DFT results

1. Tm3Fe2Ge3 (space group Cmcm): r2SCAN, with independent particles 365 nm k value of the film 2.11, film RI at 365 nm 2.54
2. Sc2Pt (space group Pnma): r2SCAN, with independent particles 365 nm k value of the film 1.91, film RI at 365 nm 2.69
3. Rh2BaB2 (space group I4/mmm): r2SCAN, with independent particles 365 nm k value of the film 1.85, film RI at 365 nm 2.36
4. CoLaGe (space group P4/nmm): r2SCAN, with independent particles 365 nm k value of the film 2.04, film RI at 365 nm 2.56
5. AlZn7Pr2 (space group P-4m2): r2SCAN, with independent particles 365 nm k value of the film 2.67, film RI at 365 nm 2.57
6. Hf2SiSe2 (space group R-3m): r2SCAN+rVV10, with independent particles 365 nm k value of the film 1.45, film RI at 365 nm 2.81
7. GdI4 (space group C2/m): r2SCAN with the gap of HSE06, with independent particles 365 nm k value of the film 0.04, film RI at 365 nm 2.21
8. In3Sc5 (space group P6_3/mcm): r2SCAN, with independent particles 365 nm k value of the film 1.79, film RI at 365 nm 2.02
9. face-centered cubic cobalt: r2SCAN, with independent particles 365 nm k value of the film 3.48, film RI at 365 nm 2.31
10. RuZnLaSrO6 (space group F-43m): r2SCAN with the gap of HSE06, with independent particles 365 nm k value of the film 0.73, film RI at 365 nm 2.48
11. anti-CdI2-type Ti2O (space group P-3m1): r2SCAN, with independent particles 365 nm k value of the film 2.55, film RI at 365 nm 2.97
12. SnCoF6 (space group R-3): r2SCAN with the gap of HSE06, with independent particles 365 nm k value of the film 0.00, film RI at 365 nm 1.51
13. Zn2Pt2Ba3As4 (space group C2/m): r2SCAN, with independent particles 365 nm k value of the film 2.05, film RI at 365 nm 2.63
14. La3AlO6 (space group Cmc21): r2SCAN with the gap of HSE06, with independent particles 365 nm k value of the film 0.00, film RI at 365 nm 2.00
15. BiZr (space group Cmcm): r2SCAN, with independent particles 365 nm k value of the film 2.62, film RI at 365 nm 3.16
16. Ho5SiS5 (space group Cm): r2SCAN, with independent particles 365 nm k value of the film 0.73, film RI at 365 nm 2.50
17. Sc5P4S (space group I4/m): r2SCAN, with independent particles 365 nm k value of the film 1.89, film RI at 365 nm 2.85
18. Ca2Pt2Zn (space group Immm): r2SCAN+rVV10, with independent particles 365 nm k value of the film 2.03, film RI at 365 nm 2.10
19. Ir6Mg2B (space group Fm-3m): r2SCAN, with independent particles 365 nm k value of the film 2.67, film RI at 365 nm 2.23
20. MnGe2Te4 (space group R-3m): r2SCAN, with independent particles 365 nm k value of the film 2.49, film RI at 365 nm 3.05
21. Pt3La2P (space group R-3m): r2SCAN, with independent particles 365 nm k value of the film 2.23, film RI at 365 nm 2.43
22. ZnSrSb2 (space group Pnma): r2SCAN+rVV10, with independent particles 365 nm k value of the film 2.75, film RI at 365 nm 3.03
23. ZnHgMg2S4 (space group I-42m): r2SCAN with the gap of HSE06, with independent particles 365 nm k value of the film 0.21, film RI at 365 nm 2.65
24. HoGa (space group Cmcm): r2SCAN, with independent particles 365 nm k value of the film 1.84, film RI at 365 nm 2.41
25. InPd4Rh2NdB (space group P4mm): r2SCAN, with independent particles 365 nm k value of the film 2.59, film RI at 365 nm 2.22
26. RhSrP (space group P2_1/c): r2SCAN+rVV10, with independent particles 365 nm k value of the film 1.75, film RI at 365 nm 2.02
27. potassium hexaboride (KB6) (space group Pm-3m): r2SCAN, with independent particles 365 nm k value of the film 0.72, film RI at 365 nm 2.41
28. Sc3Se3S (space group I4_132): r2SCAN, with independent particles 365 nm k value of the film 1.04, film RI at 365 nm 2.59
29. NiCuS2 (space group P3m1): r2SCAN+rVV10, with independent particles 365 nm k value of the film 1.20, film RI at 365 nm 1.63
30. Tb3Ni13B2 (space group P6/mmm): r2SCAN+rVV10, with independent particles 365 nm k value of the film 2.66, film RI at 365 nm 1.80
31. InY3N (space group Pm-3m): r2SCAN, with independent particles 365 nm k value of the film 2.21, film RI at 365 nm 1.84
32. Sr3Ga (space group P63/m): r2SCAN, with independent particles 365 nm k value of the film 1.89, film RI at 365 nm 1.16